Simulation summary

Within r2SCAN, an In atom (with a share of the trapped electrons; neighbours O at 2.09, 2.15, 2.32 and 2.36 Å; nearest metal Ga at 2.67 Å; 1.62 Å from the defect) at an O vacancy (charge 0; the missing O was bonded to 1 In, 2 Ga and 1 Zn; nearest metals Ga at 1.6 Å, In at 1.6 Å, Zn at 1.9 Å, Ga at 3.2 Å and Ga at 3.2 Å) in amorphous In-Ga-Zn oxide (In:Ga:Zn = 1:2:1) (remark: a learned potential made the glass; includes a lasting rearrangement of the glass) is found to have an increase in s-electron count within the atomic sphere relative to the same atom without the defect of 0.11.
The B-Ge pair (B_Si–Ge_Si) in c-silicon (charge -1, C3v symmetry, local vibrational mode: the 2nd highest of 2) was studied in r2SCAN, where its harmonic vibrational frequency equals 567 cm⁻¹, its harmonic wavenumber for a supercell of 64 lattice sites with single-k-point sampling equals 547 cm⁻¹ and its harmonic local-mode frequency with boron-10 substituted for the defect's boron-11 atom equals 590 cm⁻¹.